Formula  Case  Method  Remark  Polar displacement parallel to a averaged over titanium sites [Å]  Mean polar off-centring of titanium along the b axis [Å]  Average c-axis polar displacement of titanium atoms [Å]  Ionic dipole moment per unit volume from formal charges [μC/cm²]
layered perovskite Sr5Ti4O13 (Ruddlesden-Popper type) with Ba occupying 1 of the Sr sites in every 2 formula units  stress-free cell, C2, ideal RP setting with a ≤ b  DFT (LDA)  not checked against measurements; functionals disagree on whether it's polar; includes local shifts around the defects  0.000  0.000  0.001  0.4